First-principles data

MACE-MPA-0 (machine-learned potential) predicts that Al4SrBaO4Se4 [C222, No. 21] (remark: without LO-TO splitting) has a top zone-centre optical mode of 697 cm^-1.
HSE06+D3 predicts that C30H18 [C2/c, No. 15] (at 8 gigapascals) has a calculated minimum direct band gap of 1.296 eV.